{"formula": "orthorhombic NbAu3Te4", "sg": "Imm2", "xc": "SevenNet-0 (machine-learned potential)", "formation energy [eV/atom]": -0.21}
{"formula": "tetragonal SrB2Te4", "sg": "I422", "xc": "PET-OMat-S (machine-learned potential)", "formation energy [eV/atom]": -0.25}
{"formula": "PtPdGeSi", "sg": "P4mm", "xc": "HSE06", "formation energy [eV/atom]": -0.57}
{"formula": "cubic Ni2NbSi", "sg": "Fm-3m", "xc": "vdW-DF2", "formation energy [eV/atom]": -0.18}